{"formula": "CF₃C(O)₂CHC(CF₃)O/Rh(211) adsorption system", "xc": "rev-vdW-DF2", "shortest O–Rh bond length between adsorbate and surface [Å]": 2.10, "shortest C–Rh bond length between adsorbate and surface [Å]": 2.08, "r_max(O–C), adsorbate-internal bonds [Å]": 1.42, "max. C-C bond length (adsorbate) [Å]": 1.57, "r_max(C–F), adsorbate-internal bonds [Å]": 1.36}